Sn2InSbTe5 (space group #4)
functional: rVV10
V/N: 34.5 Å³/atom

Cs2CaF4 (space group #139)
functional: r2SCAN+SOC
V/N: 21.4 Å³/atom

Pd7BiAs2 (space group #69)
functional: MS-B86bl
V/N: 16.8 Å³/atom

Sr3Al2As4 (space group C2/c)
functional: PBEsol
V/N: 26.4 Å³/atom

Na2ThP2 (space group #164)
functional: SevenNet-0 (machine-learned potential)
V/N: 24.5 Å³/atom

BaIrAlO6 (space group #149)
functional: MACE-MPA-0+D3(BJ) (machine-learned potential)
V/N: 14.6 Å³/atom

La2InGe (space group Amm2)
functional: PBEsol
V/N: 28.7 Å³/atom

Zr3Fe2CoGa3 (space group #174)
functional: r2SCAN
V/N: 15.3 Å³/atom